DFT results

Calculations on a single Co adatom on Cu(100) under 3% of biaxial tension with r2SCAN+rVV10 yield a nearest Cu neighbor distance at the minimum-energy binding site of 2.39 angstrom, an elevation above the unadsorbed surface's outermost atom at the energetically lowest site of 1.48 angstrom, a Bader charge at the preferred adsorption site of 0.14 e and an absolute Hirshfeld spin moment of the adatom at its most stable site of 2.10 μ_B.